{"formula": "electron ionization of gaseous SiH₃SiH with neutral loss of SiH to leave SiH₃⁺ and 2 free electrons", "xc": "r2SCAN-D4//ωB97X-D3(BJ)", "remark": "not checked against measurements", "thermochemical threshold energy at 0 K [eV]": 10.82}